Sc$_{3}$Au$_{3}$ZnSn$_{2}$ (Amm2) by AM05 (remark: doubtful: it includes the strain energy of another functional's geometry) -> ΔE$_{f}$ -0.7 eV/atom
ordered YTe$_{0.5}$S$_{0.5}$ (P6$_{3}$/mmc) by r2SCAN+SOC -> calculated E$_{gap}$ 0.0 eV
TiIrO$_{4}$ (Pmn2$_{1}$) by DFT (LDA) (remark: doubtful: it includes the strain energy of another functional's geometry) -> ΔE$_{f}$ -2.3 eV/atom
PdNi5 (P-6m2), (11-20) surface, 5.1 Å film by DFT-r2SCAN -> calculated E$_{gap}$ 0.0 eV
MgAl$_{10}$O$_{16}$ (R3m) by DFT-PBEsol -> calculated largest energy gap near the Fermi level 4.523 eV, calculated energy separation between the highest filled and lowest empty states 4.523 eV
La$_{3}$YO$_{6}$ (R$\bar{3}$), $\mathrm{Ca_{La}}$ center, 1 in 12 by DFT-PBEsol -> calculated largest energy gap near the Fermi level 3.776 eV, calculated energy separation between the highest filled and lowest empty states 0.000 eV
BaPdTe (P6$_{3}$/mmc) by HISS -> calculated largest energy gap near the Fermi level 0.871 eV, calculated energy separation between the highest filled and lowest empty states 0.871 eV
IrRhZnAl (F-43m) by r2SCAN+SOC -> average volume per atom 13 Å³ per atom
CaZrIr4Si4 (P4/mmm), Bi substituting for Si (site 2 of 2), 1 in 16 by DFT-r2SCAN -> density of states within about 0.4 eV of the Fermi energy 0.282 states/eV per atom
Sr$_{2}$P (R$\bar{3}$m), (11$\bar{2}$0) face, 8.9 Å film by DFT-HSE06 -> ionization energy 2.5 eV
Ti$_{2}$Co$_{2}$Al (P4/mbm), (100) face, 13.5 Å film by vdW-DF3-opt2 -> density of states within about 0.2 eV of the Fermi energy 0.688 states/eV per atom
ordered PbSnS$_{0.5}$Se$_{1.5}$ (P4mm), $\mathrm{Bi_{Se}}$ center (site 2 of 3), 1 in 12 by DFT-PBEsol (remark: doubtful) -> total spin magnetic moment of the cell 0.284 Bohr magnetons, largest single-site spin moment (m$_{max}$) 0.037 Bohr magnetons
YRh2PtB (P2/m) by r2SCAN+SOC -> density of states within about 0.4 eV of the Fermi energy 0.130 states/eV per atom
ordered In$_{0.25}$Ga$_{0.5}$Al$_{0.25}$As (C2/m), $\mathrm{As_{Ga}}$ (q = 0) center, 32-atom cell by DFT-r2SCAN -> mean outward NN displacement Δr around the defect 0.053 Å, maximum change in position of a host atom 0.264 Å
MgHgZnS$_{3}$ (Imm2), (010) face, 8.0 Å film by DFT-HSE06 -> ionization energy 6.4 eV
silicon monotelluride (SiTe) (Cmc2$_{1}$) by SCAN+rVV10 -> ΔE$_{f}$ 0.0 eV/atom
Y₁₅PbN₁₆ (#229) by DFT (LDA) (remark: doubtful) -> largest single-site spin moment (m$_{max}$) 0.048 Bohr magnetons
Ca2B2SiO7 (P-421m), Bi substituting for Ca, 1 in 8 by DFT-HSE06 -> calculated largest energy gap near the Fermi level 3.770 eV, calculated energy separation between the highest filled and lowest empty states 1.842 eV, total spin magnetic moment of the cell 1 Bohr magnetons
thortveitite-type In2Ge2O7 (C2/m), Ca substituting for In, 1 in 6 by DFT-r2SCAN -> total spin magnetic moment of the cell 1 Bohr magnetons, largest single-site spin moment (m$_{max}$) 0.391 Bohr magnetons
YScAsTe (R3m), (11$\bar{2}$0) face, 10.0 Å film by DFT (LDA) (remark: doubtful: it includes the strain energy of another functional's geometry) -> surface energy 1.2 J m⁻²
Ag$_{11}$CuSn$_{3}$Sb (Pmm2), $\mathrm{Cd_{Ag}}$ center (site 6 of 6), 1 in 22 by DFT-PBEsol -> density of states within about 0.4 eV of the Fermi energy 0.258 states/eV per atom
imiterite Ag$_{2}$HgS$_{2}$, (010) face, 11.8 Å film by DFT-HSE06 -> E$_{vac}$ − E$_{CBM}$ 4.3 eV
GaB$_{2}$P$_{2}$Sb (P3m1), (11$\bar{2}$0) face, 3.6 Å film by DFT-PBEsol -> ionization energy 5.3 eV
Zr$_{3}$Ti$_{2}$Pt$_{3}$ (P6$_{3}$/mcm), $\mathrm{Ti_{i}}$ (q = 0) center, 32-atom cell, from the pure elements by r2SCAN+SOC (remark: doubtful: it includes the strain energy of another functional's geometry) -> E$_{form}$ 2.7 eV
In2GaV3C3Ge3, sheet by DFT-r2SCAN -> ΔE$_{f}$ 0.3 eV/atom
BeCdSe2 (P-4m2), neutral F interstitial, 32-atom cell, from the pure elements by DFT-r2SCAN -> E$_{form}$ -2.1 eV
ordered Ta$_{0.5}$Nb$_{0.5}$AsSe (C2/c) by TM -> average volume per atom 19 Å³ per atom
FeTa2S6 (C2/m), neutral S vacancy (site 2 of 3), 27-atom cell by PBEsol+DMFT -> maximum dynamically screened moment of a d shell in the paramagnetic state 2.725 Bohr magnetons, largest instantaneous d-shell magnetic moment 2.880 Bohr magnetons
PbSn$_{4}$S$_{5}$ (I4), (100) face, 18.3 Å film by DFT-HSE06 (remark: doubtful: the cells may differ in a second way, such as a distortion that only some of them made, so their differences needn't come from the stated change) -> calculated E$_{gap}$ 1.5 eV
In2ZrSe3 (P21/m), sheet, 1 layer by DFT-HSE06 -> calculated smallest valence-to-conduction band gap at the same k-point 0.797 eV
RbK2P (Fm-3m) by DFT-PBEsol -> bulk modulus B 17 GPa
Ag$_{8}$Sb (I4/mmm), (100) face, 17.4 Å film by r2SCAN+SOC (remark: doubtful: it includes the strain energy of another functional's geometry) -> surface energy 1.0 J m⁻²